| formula | symmetry | system | functional | volume [Å³ per atom] |
|---|---|---|---|---|
| ordered Ga<sub>0.6</sub>Al<sub>0.4</sub>Sb | R3m | +3% uniaxial strain parallel to [1-100] | PBEsol | 29 |